Calculated properties

CsK2AsO4 (space group I-42m), at 5 GPa
functional: vdW-DF3-opt2
computed energy band gap: 3.84 eV